DFT results

## tetragonal Zr2WAu (space group P4/mmm, No. 123)
DFT-PBEsol results
volume per atom: 19 A^3/atom

## hexagonal Ti2MgZnGa2 (space group P-6m2, No. 187), 1:1 superlattice
SOGGA results
enthalpy of formation: -0.3 eV/atom

## Ba4ZnCd (space group P4/mmm), 1 + 1 superlattice
PET-OMAD-S (machine-learned potential) results
enthalpy of formation: -0.1 eV/atom

## ScAlN2 (space group Pmc21)
DFT-PBEsol results
computed E_gap: 1.6 eV